At the DFT (r2SCAN) level, elpasolite Cs2NaInF6(100) surface shows a surface energy of 0.4 J/m2.
At the DFT (r2SCAN) level, the (10-1) surface of Ca3WO6 (space group P21/c) shows a surface energy of 1.1 J/m2.